{"compound": "Co3 Ir1", "space_group": "Pm-3m", "system": "in the IrPd3 lattice", "method": "WC", "remark": "doubtful", "average DOS within approximately ±0.2 eV of the Fermi level [states/eV per atom]": 1.532}
{"compound": "Ga2 Ir1", "space_group": "C2/m", "method": "PBEsol", "average DOS within approximately ±0.2 eV of the Fermi level [states/eV per atom]": 0.253}